Computed values

## 2H-MoS2 (#194), S vacancy (VS), 2H phase, at the experimental lattice parameters, q = 0
r²SCAN results
remark: the vacancy's electrons may be shared out unevenly
average Bader charge of 6 S atoms 4.4 Å from the defect center: -0.61 e